holmium orthoferrite (HoFeO<sub>3</sub>)
functional: HSE
optical dielectric constant: 4.97
index of refraction: 2.23
optical birefringence: 0.055
electronic zero-frequency reflectivity R(0): 0.145
α<sub>e</sub>: 7.57 Å³ per formula unit
experimental value: size of the birefringence = 0.042 (orthorhombic perovskite, at 633 nm)

SrZn<sub>2</sub>As<sub>2</sub> (P-3m1)
functional: r²SCAN
VBM shift per unit temperature at 300 K excluding lattice expansion: 0.02 meV/K
zero-point renormalization of the valence band maximum at fixed lattice parameters: 16 meV
valence band edge shift at 300 K (fixed lattice): 19 meV

BiCuPtS<sub>3</sub> (P2<sub>1</sub>2<sub>1</sub>2<sub>1</sub>)
functional: r²SCAN
peak center of the strongest Raman line: 58 1/cm
area fraction of the most intense Raman line in per cent: 18
Raman scattering efficiency S of the strongest mode: 73000 ×10⁻⁹ per cm per sr
total Raman scattering efficiency: 410000 ×10⁻⁹ per cm per sr
average electronic dielectric constant: 17.23

luberoite (Pt<sub>5</sub>Se<sub>4</sub>)
functional: GGA-PBEsol
electron-phonon interaction constant λ<sub>el</sub>-ph: 0.23
share of the total EPC constant due to the three lowest-frequency phonon branches: 15 %
T<sub>c</sub>: 0.00 K
anisotropic T<sub>c</sub>: 0.00 K
γ (with electron-phonon mass enhancement): 8.6 mJ/(K² mol of formula units)
density of states at the Fermi level for both spins: 0.33 per eV per atom